| Compound | Symmetry | Method | Remark | Result |
|---|---|---|---|---|
| V4MnCoO12 | No. 1 | r2SCAN+U | - | calculated band gap Eg 1.9 eV |
| Sc5MgPt4 | P4/mmm | r²SCAN | - | volume-normalized absorption cross section of a small nanosphere in water (400–700 nm) 29 μm²/μm³; volume-normalized absorption cross section of a small nanosphere in water (700–1350 nm) 6.2 μm²/μm³ |
| PdNi2Co3 | No. 12 | r²SCAN | - | atomic volume 11 Å³ per atom |
| NaSmP4O12 | P21/c | r²SCAN | 4f levels left out | pressure coefficient of the band gap dE_g/dP 84.7 meV/GPa; calculated ∂Eg/∂(ln V) -4.42 eV; calculated direct band gap deformation potential ∂Eg,dir/∂ln V -4.45 eV; bulk modulus 52.2 GPa |
| Cr5NiS8 | No. 2 | r²SCAN | - | elastic tensor component C11 133 GPa; elastic tensor component C12 47.8 GPa; elastic tensor component C13 47.4 GPa; elastic tensor component C22 164 GPa; elastic tensor component C23 53.6 GPa; elastic tensor component C33 167 GPa |
| La3Se2S | No. 71 | r2SCAN+rVV10 | - | imaginary dielectric function ε2 (interband only) at 3 eV 1.9; imaginary dielectric function ε2 (interband only) at 5 eV 6.4 |
| K8(H6TeO6)(P8O24)·2H2O | P-1 | r²SCAN | - | calculated smallest direct gap 4.83 eV; calculated electronic band gap Eg with SOC included 4.81 eV |
| MgV2O10P2 | No. 5 | r2SCAN+U | - | net magnetic moment μ 0.1 μB per atom |
| Na2VO9S2 | No. 19 | r2SCAN+U | - | electron effective mass mn* (density of states) 12 mₑ; NC (300 K) 1.1e+21 cm⁻³; splitting between the lowest CB and the next like-spin CB 0.00 eV; energy separation to the opposite-spin conduction band minimum 0.75 eV; hole effective mass 11 mₑ; density of states effective mass of holes 8.6 mₑ |
| SnIn5Mg4 | No. 123 | r²SCAN | - | closest Mg–In contact distance 3.15 angstrom; distance between nearest tin atoms 3.24 angstrom |
| Pd2Rh2La3Ge4 | No. 71 | r²SCAN | - | plasma frequency 3.49 eV; Fermi velocity vF (rms) 4.09 ×10⁵ m/s; interconnect figure of merit ρλ 17.5 ×10⁻¹⁶ Ω m²; lowest Drude plasma frequency 2.76 eV; largest principal value of ωp 3.91 eV; ρ × λ (best axis) 13.0 ×10⁻¹⁶ Ω m² |
| Au2CeRb2Se4 | No. 12 | r2SCAN+rVV10 | - | electron effective mass 19.00 mₑ |
| RhNa2KH6 | No. 164 | r²SCAN | - | energy separation between the two highest valence bands 0.00 eV |
| IrCs3Br7 | No. 127 | r2SCAN+rVV10 | - | E above hull 45 meV per atom; atomisation energy per atom 3.13 eV atom⁻¹; density 4.83 g/cc; E_form (SOC) -1.298 eV atom⁻¹ |
| MnCu2Cs3Cl8 | No. 11 | r2SCAN+U+rVV10 | - | Cl 3p PDOS per atom integrated over occupied states 5.7; centre of gravity of the occupied Cl 3p states with respect to the Fermi energy -3.08 eV |
| Sr5PdAg2 | Pbam | r²SCAN | - | product of resistivity and electron mean free path along the least favourable axis 34.2 ×10⁻¹⁶ Ω m² |